Task: estimate the r2SCAN+rVV10 result for CuCs4O3 [Immm, No. 71].
Answer: ρ 5.00 g/cm^3, decomposition energy (negative if stable) 139 meV atom⁻¹ and atomization energy per atom 3.05 eV per atom

Q: What does r2SCAN+U give for TiCoSr2O6 [Fm-3m, No. 225]?
A: The ρ is 5.59 g/cm^3 and the decomposition energy (negative if stable) is 38 meV atom⁻¹.

Task: estimate the GGA-PBE result for InPd8 [I4/mmm, No. 139].
Answer: ρ 11.29 g/cm^3, decomposition energy (negative if stable) -13 meV atom⁻¹, atomization energy per atom 3.77 eV per atom and total density of states (TDOS) at E_F 1.27 per eV per atom

Q: What does r2SCAN+U give for FeZn2O3 [Cmc21, No. 36]?
A: The ρ is 5.40 g/cm^3 and the decomposition energy (negative if stable) is 34 meV atom⁻¹.

Q: What does r2SCAN+rVV10 give for BeNi12La [Fm-3c, No. 226]?
A: The ρ is 8.40 g/cm^3, the decomposition energy (negative if stable) is 34 meV atom⁻¹, the atomization energy per atom is 4.92 eV per atom and the total density of states (TDOS) at E_F is 1.07 per eV per atom.

Q: What does r2SCAN+U give for KCuCoF6 [P4/nmm]?
A: The ρ is 3.72 g/cm^3 and the decomposition energy (negative if stable) is 26 meV atom⁻¹.

Task: estimate the r²SCAN result for InZn4Pt6Na [Cmmm, No. 65].
Answer: ρ 14.42 g/cm^3, decomposition energy (negative if stable) 59 meV atom⁻¹, atomization energy per atom 4.16 eV per atom and total density of states (TDOS) at E_F 0.22 per eV per atom

Task: estimate the r²SCAN result for ZnIr2Cr [P63/mmc, No. 194].
Answer: ρ 15.20 g/cm^3, decomposition energy (negative if stable) 84 meV atom⁻¹, atomization energy per atom 4.99 eV per atom and total density of states (TDOS) at E_F 0.58 per eV per atom

In experiments on Bi4Si3O12 (I-43d), the density is 6.8 g/cm³ (single crystal).
Task: estimate the r²SCAN result for eulytine (Bi4Si3O12).
Answer: ρ 6.74 g/cm^3, decomposition energy (negative if stable) -24 meV atom⁻¹ and atomization energy per atom 5.19 eV per atom

Task: estimate the r²SCAN result for GdRbF4 [P4/mmm, No. 123].
Answer: ρ 5.27 g/cm^3, decomposition energy (negative if stable) 28 meV atom⁻¹ and atomization energy per atom 5.30 eV per atom

Task: estimate the r2SCAN+U result for Na2CoO3 [Cmc21].
Answer: ρ 3.02 g/cm^3 and decomposition energy (negative if stable) 64 meV atom⁻¹

Q: What does r²SCAN give for Mg2Cs3F7 [I4/mmm, No. 139]?
A: The ρ is 4.76 g/cm^3, the decomposition energy (negative if stable) is 25 meV atom⁻¹ and the atomization energy per atom is 4.36 eV per atom.